Computed values

Within HISS, the (010) surface of PbN3Br (Pnma) (6.3 Å film) is found to have a theoretical smallest direct gap of 3.435 eV.
NbMoW4CN5 (Pm, No. 6) was studied in GGA-PBEsol, where its atomic volume equals 10.2 Å3/atom.
A (10-10) film of TaCrGe (about 12 Å thick (on the ordered crystal's own axes), with Nb for the outermost Ta) was studied in GGA-PBEsol, where its net spin moment equals 0.27 Bohr magnetons per atom.
Within HISS, silver indium selenide (R-3m, No. 166) is found to have a theoretical widest DOS gap near the Fermi level EF of 0.688 eV and a theoretical occupied-unoccupied gap of 0.688 eV. Measurements on AgInSe2 (I-42d) find a band gap of 1.18 eV.
A zirconium dopant on a titanium site in Ti2NbSi2 (P4/mbm, No. 127) (substituted fraction x = 1/12) was studied in r²SCAN, where its average DOS within approximately ±0.4 eV of the Fermi level equals 0.482 states/eV per atom.
Hf2VSnSe8 (P2/m, No. 10) was studied in GAM (remark: not the ground state; doubtful: it includes the strain energy of another functional's geometry), where its formation energy per atom equals -0.45 eV per atom.
The (0001) surface plane of FeCuO3 (R-3, No. 148) (t_film = 9.1 Å) was studied in LDA+U (remark: not the ground state; doubtful: it includes the strain energy of another functional's geometry), where its surface energy σ equals 1.15 J/m2.
Within HSEsol+SOC, the (110) surface of LaYRuCu (F-43m) (12.2 Å film) is found to have a theoretical Eg of 0.00 eV.
Within HSE06, Na10AsPO8Te2 (P-4m2, No. 115) is found to have a volumetric mass density of 2.769 g cm⁻³, a mean distance to the closest neighbouring atom of 2.048 Å, an a-axis length of 7.370 Å, a length of lattice vector c of 7.939 Å, an average bond length from P to its 4 closest atoms of 1.547 Å and an average bond length from As to its 4 closest atoms of 1.688 Å.
The (010) surface plane of MnFe3Co (Cm, No. 8) (t_film = 7.9 Å) was studied in r²SCAN, where its net spin moment equals 2.79 Bohr magnetons per atom.
Within GGA-PBEsol, the (11-20) surface plane of FeCo3Pd2 (P-3m1, No. 164) (t_film = 7.8 Å) is found to have a surface energy σ of 2.19 J/m2.
Neutral antisite aluminum on the indium sublattice (site 4 of 4) in ScIn4AlN6 (C2, No. 5) (relative to the pure elements, supercell of 36 atoms) was studied in SevenNet-0+D3(BJ) (machine-learned potential), where its defect formation energy equals -2.61 eV.